Calculated properties

When the Te_Si–B_Si pair in diamond cubic elemental silicon (charge 0, spin 1/2, about Cs symmetry, nucleus: Si with 4 Si at 2.36 Å, 4.5 Å from the atom with the most spin) is calculated with r²SCAN on HSE06 geometries (remark: the cell is far too small for this state; sensitive to the k-mesh; the isotropic part lacks core polarization), the isotropic ²⁹Si hyperfine coupling a is -18.9 MHz and the axial ²⁹Si hyperfine coupling b (A∥ = a + 2b) is 0.14 MHz. We ran hybrid DFT (HSE06) on the Vac_Si–S_C pair in 4H-carborundum (P6₃mc) (4H polytype, charge 0, spin 1, on the hexagonal site of C and the hexagonal site of Si, about Cs symmetry, nucleus: Si with 4 C at 1.83 to 1.91 Å, 1.83 Å from the atom with the most spin, mean of 2 alike, the lower in isotropic coupling's size of 2 such) (remark: the isotropic part lacks core polarization) and found that its isotropic ²⁹Si hyperfine coupling a is 12.3 MHz and its axial ²⁹Si hyperfine coupling b (A∥ = a + 2b) is -0.43 MHz.